formula & functional & shortest distance across the interface [Å] & interface dipole potential step ΔV [eV] \\
\hline
NbIr (110) (P4/mmm)/ZnS (10-10) (P63mc) [4H polytype] junction & r²SCAN+rVV10 & 2.39 & -0.226 \\